Crystal & Space group & Functional & Remark & Highest Γ-point phonon frequency [1/cm] \\
\hline
TiPtSi2 & Pmn21 & PET-OMAD-S (machine-learned potential) & without LO-TO splitting & 383 \\
Li2NbBiO6 & R-3 & MACE-MPA-0 (machine-learned potential) & without LO-TO splitting & 711 \\